## gas-phase reaction Si(NHtBu)(NMe2)3 → Si(NH2)(NMe2)3 + Me2C=CH2
ωB97M-V//PBE0-D3(BJ) results
remark: not checked against measurements
reaction enthalpy at 298 K: 64.1 kJ/mol
Gibbs energy of reaction at 298 K and 1 bar: 4 kJ/mol
Gibbs energy of reaction at 500 K and 1 bar: -38 kJ/mol
Gibbs energy of reaction at 700 K and 1 bar: -79 kJ/mol

## the gas-phase reaction TeH(OEt) → TeH2 + MeCHO
ωB97M(2)//PBE0-D3(BJ) results
remark: not checked against measurements
reaction enthalpy at 298 K: 2.0 kJ/mol

## gas-phase reaction AlH2(Me-amd) → AlH2 + Me-amd, Me-amd: N,N'-dimethylacetamidinate
ωB97M-V//PBE0-D3(BJ) results
remark: not checked against measurements
reaction enthalpy at 298 K: 506.5 kJ/mol

## the gas-phase oxidative addition Ru(dmbd)(CO)2 + SiH2Cl2 → RuH(SiHCl2)(dmbd)(CO)2, dmbd: 2,3-dimethylbutadiene
ωB97M-V//ωB97X-D3(BJ) results
remark: this method missed its lab check on transition metals' reaction enthalpies; the bond is only partly broken in the product
reaction enthalpy at 298 K: -134.2 kJ/mol
Gibbs energy of reaction at 100 °C and 1 bar: -63.4 kJ/mol
Gibbs energy of reaction at 200 °C and 1 bar: -43.9 kJ/mol
Gibbs energy of reaction at 300 °C and 1 bar: -24.6 kJ/mol
Gibbs energy of reaction at 400 °C and 1 bar: -5.4 kJ/mol

## gas-phase reaction SiH2(CH3)2 → C2H6 + SiH2
ωB97M(2)//PBE0-D3(BJ) results
remark: not checked against measurements
reaction enthalpy at 298 K: 273.0 kJ/mol

## gas-phase reaction CoCp2 + SiH(NH2)3 → CoHCp + Si(NH2)3(cyclo[CHCHCHCHCH]), second reactant: a molecular model of a hydride on nitride; surface modeled: silicon nitride
r2SCAN-D4//ωB97X-D3(BJ) results
remark: not checked against measurements
reaction enthalpy at 298 K: 182.2 kJ/mol

## the gas-phase reaction Al(N(CH3)2)2(acac) → Al(N(CH3)2)(CH3N)(acac) + CH3, acac: acetylacetonate
PBE0-D3(BJ) results
remark: not checked against measurements
reaction enthalpy at 298 K: 353.8 kJ/mol
reaction entropy at 298 K and 1 bar: 192 J/(mol K)

## the gas-phase ligand exchange Mo(CH2CHCH2)Cp(CO)2 + BH3 → MoHCp(CO)2 + BH2CH2CHCH2
PW6B95-D3(BJ)//ωB97X-D3(BJ) results
remark: not checked against measurements
reaction enthalpy at 298 K: 124.3 kJ/mol